First-principles data

Crystal  Symmetry  System  Functional  Remark  Result
triclinic PtSe2I6  P-1  -  rVV10  -  mean atomic volume 36.5 Å³/atom
rhombohedral Be4ZnSe5  R3m  -  r²SCAN  -  hole conductivity effective mass (directional harmonic mean) 0.473 m₀
rhombohedral Ga3Al2As4Sb  R3m  -  HISS  -  calculated Eg 0.94 eV
triclinic BeZnGe2P2As2  P1  -  HSE  -  calculated Eg 1.60 eV
tetragonal MgTi2W  P4/mmm  -  GGA-PBEsol  -  C13 70.53 GPa; C33 97.76 GPa; C44 51.85 GPa; Hill-averaged Poisson ratio 0.286; speed of sound (longitudinal, polycrystalline) 4.758 km s⁻¹; transverse acoustic velocity vT in polycrystalline form 2.603 km s⁻¹
rhombohedral MgCd3S2Se2  R3m  +2% biaxial strain in the (0001) plane  LDA  -  mean atomic volume 20.7 Å³/atom
MgLaCuP2  P3m1  -  HSE  -  calculated Eg 1.06 eV
CaIr3B  Pm-3m  -  GGA-PBEsol  -  heat of formation -0.28 eV per atom
tetragonal AgInGa4S4Se4  P-42m  -  PET-OMat-S (machine-learned potential)  -  Debye temperature from elastic constants 207.6 K
trigonal Ti3Nb3C4Si2  P3m1  -  PET-OMAD-S (machine-learned potential)  -  shear modulus (VRH average) 118.0 GPa; modulus of elasticity (Hill average) 294.5 GPa; C11 315.9 GPa; C12 111.0 GPa; C13 144.8 GPa; C33 319.1 GPa
rhombohedral Ba2MgCu  R3m  -  HSE  -  near-Fermi-level density of states (DOS, window half-width ≈ 0.2 eV) 0.737 states/eV per atom; average band velocity magnitude at EF 4.387 10⁵ m/s
K2Ag2SeTe  P-6m2  -  SCAN  doubtful: the gap is so narrow that the bands may be crossed or inverted  calculated smallest valence-to-conduction band gap at the same k-point 0.102 eV
Mg2SnPbS2Se2  Cm  +2% uniaxial strain along [001], other dimensions held  r²SCAN  -  minimum optical phonon frequency ω_min at the Γ point (imaginary modes negative) 33.11 cm^-1; relative permittivity εr (electronic contribution, averaged over directions) 8.804; zero-frequency electronic refractive index (directional average) 2.967
triclinic Hg2InAlI4  P1  -  r²SCAN  -  heat of formation -0.64 eV per atom
hexagonal NbW4VC6  P-6m2  -  PET-OMat-S (machine-learned potential)  without LO-TO splitting  ω_max(Γ) 744 cm^-1
Sr4As2O  I4mm  -  r²SCAN  -  mean atomic volume 27.5 Å³/atom